Calculated properties

InGaZnO4 in the amorphous state, O atom (bonded to 2 In and 1 Ga; 3.14 Å from the defect) at an O vacancy holding one H (charge +1; as H on metal; the missing O was bonded to 1 In, 1 Ga and 1 Zn; nearest metals Zn at 2.0 Å, Ga at 2.0 Å, In at 2.5 Å, Ga at 2.7 Å and Ga at 3.1 Å) by LAK on r²SCAN geometries (remark: such values missed their lab check; a learned potential made the glass) -> nuclear quadrupole coupling constant C_Q of ¹⁷O 5.23 MHz